Computed values

potassium sodium molybdenum carbide K7Na8MoC16 in Pm, No. 6 by r2SCAN meta-GGA => crystal density 2.01 g cm⁻³, crystal binding energy relative to isolated atoms 4.21 eV/atom
silver gold tantalum telluride AgAu2TaTe4 in P3m1, No. 156 by r2SCAN+rVV10 => crystal density 9.82 g cm⁻³, ΔE vs. competing phases 191 meV per atom, crystal binding energy relative to isolated atoms 3.67 eV/atom, N(EF) 0.35 per eV per atom
KBa3Hf2NbO10 in Amm2, No. 38 by r2SCAN meta-GGA => crystal density 6.81 g cm⁻³, ΔE vs. competing phases 16 meV per atom, crystal binding energy relative to isolated atoms 6.53 eV/atom
iron cobalt arsenide FeCoAs in F-43m, No. 216 by r2SCAN meta-GGA => crystal density 7.61 g cm⁻³, ΔE vs. competing phases 87 meV per atom, crystal binding energy relative to isolated atoms 4.23 eV/atom, N(EF) 0.24 per eV per atom
Sr2Ni3 in R-3m by r2SCAN meta-GGA => crystal density 4.66 g cm⁻³, ΔE vs. competing phases -17 meV per atom, crystal binding energy relative to isolated atoms 3.56 eV/atom, N(EF) 0.65 per eV per atom
lutetium aluminum fluoride LuAlF6 in R-3, No. 148 by r2SCAN meta-GGA => crystal density 4.65 g cm⁻³, ΔE vs. competing phases 29 meV per atom, crystal binding energy relative to isolated atoms 5.75 eV/atom
Y3SbSe3 in I4_132, No. 214 by r2SCAN+rVV10 => crystal density 5.06 g cm⁻³, ΔE vs. competing phases 29 meV per atom, crystal binding energy relative to isolated atoms 5.36 eV/atom
CsAuSn15Te15 in P1 by r2SCAN+rVV10 => crystal density 6.46 g cm⁻³, ΔE vs. competing phases 35 meV per atom, crystal binding energy relative to isolated atoms 3.24 eV/atom
Sc3Ni in Pnma by r2SCAN meta-GGA => crystal density 3.92 g cm⁻³, ΔE vs. competing phases -5 meV per atom, crystal binding energy relative to isolated atoms 4.44 eV/atom, N(EF) 1.09 per eV per atom
potassium lithium indium telluride KLi3In4Te8 in P-4, No. 81 by r2SCAN+rVV10 => crystal density 4.48 g cm⁻³, ΔE vs. competing phases 74 meV per atom, crystal binding energy relative to isolated atoms 2.97 eV/atom
Ru2TiSi in Fm-3m by r2SCAN+rVV10 => crystal density 8.78 g cm⁻³, ΔE vs. competing phases -141 meV per atom, crystal binding energy relative to isolated atoms 6.76 eV/atom
intermetallic LiSc4Zn3 in I4/mmm, No. 139 by r2SCAN meta-GGA => crystal density 4.21 g cm⁻³, ΔE vs. competing phases 40 meV per atom, crystal binding energy relative to isolated atoms 3.04 eV/atom, N(EF) 0.87 per eV per atom
yttrium nickel telluride Y3NiTe2 in C2/m, No. 12 by r2SCAN meta-GGA => crystal density 5.90 g cm⁻³, ΔE vs. competing phases 86 meV per atom, crystal binding energy relative to isolated atoms 4.71 eV/atom, N(EF) 0.56 per eV per atom
Y2MgGeO6 in P21/c by r2SCAN meta-GGA => crystal density 5.62 g cm⁻³, ΔE vs. competing phases -8 meV per atom, crystal binding energy relative to isolated atoms 6.22 eV/atom
WMoB2 in Pmc21 by r2SCAN meta-GGA => crystal density 12.08 g cm⁻³, ΔE vs. competing phases 37 meV per atom, crystal binding energy relative to isolated atoms 6.92 eV/atom, N(EF) 0.46 per eV per atom
Cs2Zn2ZrSe4S in C2/m, No. 12 by r2SCAN meta-GGA => crystal density 4.74 g cm⁻³, ΔE vs. competing phases 49 meV per atom, crystal binding energy relative to isolated atoms 3.62 eV/atom